First-principles data

At the ωB97M-V without VV10//ωB97X-D3(BJ) level, gaseous SeMe(NHtBu) (name: (tert-butylamido)(methyl)selenium) shows a dipole moment of 0.70 D.
At the PW6B95-D3(BJ)//ωB97X-D3(BJ) level, the reactant-side complex (gas-phase protolysis, Ga(CH3O)F2 + CH3OH → Ga(CH3O)2F + HF) (singlet state) (remark: not checked against measurements) shows an enthalpy at 298 K relative to the separated reactants of -97.7 kJ/mol.
At the r2SCAN-D4/SMD//B3LYP-D4 level, the aqueous oxidation of the Si-Sb bond of SiH2(OH)-SbH2 (a cluster model of antimony-doped silicon) by H2O2 with F⁻ (3 further explicit waters, etchant at 1 mol/L, its parts already together, multistep oxidation) (remark: this method missed its lab check) shows a Gibbs energy of the first transition state relative to the separated reactants (Si-O forms and H transfer, 25 °C) of 46.7 kJ/mol, a Gibbs energy of the first intermediate relative to the separated reactants (adduct, 25 °C) of 36.4 kJ/mol, a Gibbs energy of the second intermediate relative to the separated reactants (with the bond broken and a new group on the center, 25 °C) of 24.2 kJ/mol, a Gibbs energy of the third transition state relative to the separated reactants (Sb-O forms, O-O breaks and 3 H transfers, 25 °C) of 34.7 kJ/mol and a Gibbs energy of the product complex relative to the separated reactants (25 °C) of -403.0 kJ/mol.
At the r2SCAN level, interstitial Ar diffusion in RuO2 in P42/mnm (top of the minimum-energy path for diffusion along [001], 6 O and 6 Ru in the coordination shell of Ar) (remark: run without spin, though r2SCAN would give the crystal moments) shows a vibrational energy ħω of Ar in the fixed host (lower of two modes across the path) of 40 meV and a vibrational energy ħω of Ar in the fixed host (higher of two modes across the path) of 49 meV.
At the r2SCAN ΔSCF on r2SCAN+rVV10 geometries level, a surface Zr atom (bonded to 6 O, and to Cl of the adsorbate; 1.6 Å below the adsorbate-free surface's top heavy atom; one of 2 alike) beside the adsorbed product of the step O-H* + TiCl4 → O-TiCl3* + HCl on hydroxylated monoclinic ZrO2(-111) surface (4.5 bridging OH/nm²) (areal coverage of 0.75 per square nanometer) (remark: its lab check passed, but had no case like this; its calibration, in a metal, may not carry over; the product may have lower forms; less sure for a transition metal in a compound) shows a core-level Zr 3d5/2 binding energy (from the vacuum level of the adsorbate-free surface, calibrated to one measured line) of 186.16 eV.
According to r2SCAN molecular dynamics, the recoil ejection of F from the surface of clean W(110) + 14.2 F/nm² (5.66 eV primary knock-on atom F in the topmost position, 2 F–W bonds to the slab, directed along the normal toward vacuum, 0.85 nm² cell, 0 K, one simulation) has a rise of the F (at 7.38 fs) of 0.54 Å, a rise of the F (at 16.2 fs) of 1.06 Å, a rise of the F (at 25.38 fs) of 1.50 Å, a rise of the F (at 39.2 fs) of 2.03 Å and a rise of the F (at 55.61 fs) of 2.57 Å.
According to ωB97M-V//ωB97X-D3(BJ), Cr(CO)4⁺ formation via neutral loss of H2O from Cr(CO)4(OH2)⁺ in the gas phase (remark: not checked against measurements; far from the other functionals; the double hybrid and the other functionals disagree; a ground state's spin is unsure) has a dissociation energy at 0 K of 0.74 eV.
At the ωB97M-V/C-PCM//B3LYP-D4 level, the aqueous oxidation of the Si-Si bond of SiF3-SiH2BH3⁻ (a cluster model of boron-doped silicon) by HO2⁻ (3 further explicit waters, etchant at 1 mol/L, multistep oxidation) (remark: this method missed its lab check; no saddle was found, so a constrained structure stands in for it; continuum solvation is poor at so high a charge) shows a Gibbs energy of the first transition state relative to the separated reactants (Si-O forms, 25 °C) of 34.4 kJ/mol.